Calculated properties

surface step MoCl4* + SiI3* → MoCl3* + SiClI3* at MoSi2(110) in its tetragonal phase with mixed Mo/Si termination by rev-vdW-DF2 (remark: this method missed its lab check) -> activation barrier from the separately adsorbed reactants 1.33 eV
Co(tmeda)Cl2 + CH3 → Co(CH3N(CH2)CH2CH2N(CH3)CH3)Cl2 + CH4 (gas-phase abstraction), tmeda: tetramethylethylenediamine by r2SCAN-D4//ωB97X-D3(BJ) (remark: the same calculation in ωB97M-V missed its lab check on transition metals' reaction enthalpies; spin-contaminated) -> reaction enthalpy at 298 K -108.2 kJ/mol